Simulation summary

r²SCAN gives Cs2TeO4 (Pnma) a net spin moment of 0.00 μB per atom.
r²SCAN gives ZnSnF6 (Fm-3m) a net spin moment of 0.00 μB per atom.
r²SCAN predicts that Li2TeS3 (#14) has a net spin moment of 0.00 μB per atom.
r²SCAN gives HgGa4P4Se (#160) a net spin moment of 0.00 μB per atom.
r²SCAN predicts that Zr3CuN (#63) has a net spin moment of 0.00 μB per atom.
HSE predicts that Bi2NiO6 (#136) has a net spin moment of 0.00 μB per atom.
r²SCAN gives YZnPO (#166) a net spin moment of 0.00 μB per atom.
r²SCAN gives Y2FeAl3 (#166) a net spin moment of 0.44 μB per atom.
r²SCAN predicts that Zr7Ir3 (#186) has a net spin moment of 0.00 μB per atom.
r2SCAN+rVV10 predicts that LiErS2 (R-3m) (remark: 4f moments left out) has a net spin moment of 0.00 μB per atom.
r2SCAN+rVV10 predicts that La2SnSe (#141) has a net spin moment of 0.00 μB per atom.
r²SCAN predicts that alpha-Na3AlH6 has a net spin moment of 0.00 μB per atom.
r²SCAN predicts that LiH2AsO4 (#33) has a net spin moment of 0.00 μB per atom.
r²SCAN gives La3NiZn3 (#44) a net spin moment of 0.00 μB per atom.
r2SCAN+rVV10 predicts that Cs2HgSiTe4 (#121) has a net spin moment of 0.00 μB per atom.
r²SCAN predicts that Cu2Mn3O8 (C2/m) has a net spin moment of 0.00 μB per atom.
r²SCAN gives Ti5Ga3 (#140) a net spin moment of 0.51 μB per atom.
r²SCAN predicts that alpha-LiBO2 has a net spin moment of 0.00 μB per atom.
r²SCAN gives Sr4CoSbO8 (Cmmm) a net spin moment of 0.00 μB per atom.
r²SCAN predicts that Cu2Sn (#194) has a net spin moment of 0.00 μB per atom.
r²SCAN gives CuAlGeS4 (#82) a net spin moment of 0.00 μB per atom.
r²SCAN gives half-Heusler MgNiBi (F-43m) a net spin moment of 0.00 μB per atom.
r²SCAN gives Li2CdGeS4 (#82) a net spin moment of 0.00 μB per atom.
r2SCAN+rVV10 gives BaMg2Sb2 (#164) a net spin moment of 0.00 μB per atom.
r2SCAN+rVV10 gives Gd2Rh2Hg (#127) (remark: the magnetic order is undecided) a net spin moment of 0.00 μB per atom.
r2SCAN+rVV10 gives behoite (Be(OH)2) a net spin moment of 0.00 μB per atom.
r²SCAN predicts that LiNdCu2P2 (#164) (remark: 4f moments left out) has a net spin moment of 0.00 μB per atom.
r²SCAN predicts that Hf3TiN (#12) has a net spin moment of 0.00 μB per atom.
r2SCAN+rVV10 gives In5As3S3 (Cm) a net spin moment of 0.00 μB per atom.
Experimentally, Fe2O3 (γ (maghemite), cubic) has a saturation moment per atom of 0.48 μB. r2SCAN+U predicts that Fe2O3 (Ia-3) has a net spin moment of 0.00 μB per atom.
r²SCAN predicts that KAuO2 (Pmmm) has a net spin moment of 0.00 μB per atom.
r²SCAN gives V4SiC2 (#63) a net spin moment of 0.00 μB per atom.